Calculated properties

r2SCAN gives cleavage through a sheet of S on N sites in the (10-10) plane of TaN (P-6m2) (WC-type structure, 2.95 S per nm² or 1 per 4 primitive cells of the plane, neutral cell, cut between atomic planes 1.70 Å apart, with N outermost on one side and Ta on the other, with S in the crystal before cleaving) (remark: r2SCAN probably overstates the clean faces' magnetism) a partial charge on sulfur from Bader analysis of -1.30 e, a minimum S-Ta distance of 2.328 angstrom and a length increase ΔL perpendicular to the sheet of 0.14 angstrom.
r2SCAN predicts that Ba on Hf's site next to S on O's site in monoclinic HfO2 (P21/c) (charge 0, on the O site with 3 Hf at 2.04 to 2.14 Å, atom: S with 1 O at 1.68 Å, 5 Hf at 2.42 to 3.24 Å and 1 Ba at 2.74 Å, part of the defect) has a ground-state Bader charge of S of -0.10 e.
r2SCAN predicts that an interstitial S atom (S_i) in N1 Zr1 (No. 225) (most stable site, S takes a site of N and pushes that atom out, S next to 6 Zr, host N displaced off the lattice sites) has a partial charge on sulfur from Bader analysis of -1.56 e and a S Bader volume of 18.1 Å3.
r2SCAN predicts that a complex of Nb replacing Mo and an interstitial H atom (Nb_Mo–H_i) in 2H-MoS2 (2H polytype, at the measured lattice, charge 0, atom: S with 2 Mo at 2.41 Å and 1 Nb at 2.43 Å, 2.4 Å from the defect) has a ground-state Bader charge of S of -0.69 e and a Bader charge difference Δq of S (defective minus pristine crystal) of -0.07 e.